Calculated properties

Formula, Space group, Case, Functional, Remark, Result
CdSb2S4, C2/m, -, r2SCAN+rVV10, -, density 4.27 g/cm³; energy above competing phases 26 meV/atom; cohesive energy 3.17 eV/atom
AgCuCdSiTe4, I-4, -, DFT (r2SCAN), -, electronic permittivity by r2SCAN 10.32
Sb7(AsF6)F34, P-1, -, hybrid DFT (HSE06), -, calculated band gap with spin-orbit coupling 6.03 eV
V5As3, Pnma, -, r2SCAN+rVV10, -, bulk modulus 97 GPa
BaMg5Sb4, P-3m1, -, DFT (r2SCAN), -, electronic permittivity by r2SCAN 10.01
HfTaN3, Pnma, -, a search for surface states (r2SCAN), -, calculated reach of empty surface states into the gap 0.00 eV; calculated reach of filled surface states into the gap 0.00 eV; calculated part of the gap that surface states fill 0.00 eV
Cr3GaN(110) surface, P-4m2, -, DFT (r2SCAN), -, surface energy 1.9 J/m²
Ga6SnTe10, C2, -, r2SCAN+rVV10, -, magnetic moment 0.0 μB per atom
A15 Mo3Ir, -, -, revTPSS, -, density 13.17 g/cm³; states at Fermi level 1.21 per eV per atom
CaCoOTe, P63mc, (10-10) surface, r2SCAN+U, -, ionization energy 5.2 eV
Sr3MnTi2O9(01-12) surface, P-3m1, -, r2SCAN+U, with the H2O split, adsorption energy of H2O on a metal or metalloid ion -1.33 eV; adsorption energy of CO on a metal or metalloid ion less that of H2O 0.96 eV
Heusler Co2ZrAl, -, -, r2SCAN+rVV10, -, volume 14 Å³ per atom
ScZr5N6, C2/m, -, DFT (r2SCAN), -, density 6.79 g/cm³; energy above competing phases 6 meV/atom; cohesive energy 7.09 eV/atom; states at Fermi level 0.28 per eV per atom
β-gallium(III) nitride(110) surface, -, -, RPBE, -, adsorption energy of whole H2O in RPBE -0.96 eV
SrRh4Bi12, Im-3, (310) surface, r2SCAN+rVV10, -, surface energy 0.9 J/m²
TlAs(60-1) surface, C2/m, -, RPBE, -, work function 3.0 eV
Zr5SiSb3, P63/mcm, -, DFT (r2SCAN), -, magnetic moment 0.0 μB per atom
BaPbGeO4(010) surface, P212121, -, DFT (r2SCAN), -, ionization energy 6.1 eV
Ni4GeP, Pnma, -, DFT (r2SCAN), -, volume 11 Å³ per atom
BaMg10Al2, Fmmm, -, DFT (r2SCAN), -, formation energy -0.1 eV per atom
InAlO3, P63/mmc, "neutral O vacancy, oxygen chemical potential at its upper limit", hybrid DFT (HSE06), -, formation energy 4.8 eV
La10Bi8O27, P1, -, DFT (r2SCAN), -, shear modulus 29 GPa; Young's modulus 75 GPa
RbTbSe2, R-3m, -, hybrid DFT (HSE06), 4f levels left out, calculated least direct gap 3.50 eV
D019 WIr3(10-10) surface, P63/mmc, -, DFT (PBEsol), -, work function 5.3 eV